Computed values

According to r²SCAN+rVV10, the band of the rock of CH3 bonded to N (mixed with the antisymmetric deformation of CH3 bonded to N; the highest in wavenumber of 3 such; 3 modes per cell) at the reacting site after the step O-H* + HfCp(NMe2)3 → O-Hf(NMe2)3* + CpH on (101)-oriented alpha-cristobalite SiO₂ with 4.9 Q3 Si-OH surface sites per nm² (lateral cell size 1.6 nm²) (remark: such values missed their lab check in r2SCAN+rVV10; the product may have lower forms) has a lower end of the band's harmonic frequency range of 1250 cm-1, a max. harmonic freq. in the band of 1281 cm-1, a harmonic wavenumber for polarization perpendicular to the surface of 1279 cm-1 and a harmonic frequency ω as probed by a surface-parallel IR field of 1270 cm-1.